compound; space group; system; functional; remark; energy relative to the R3m ordering with 15% unlike pairs [meV per atom]
TaSeS; R3m; R3m order with 40% unlike pairs; mBEEF; doubtful: it includes the strain energy of another functional's geometry; -9.814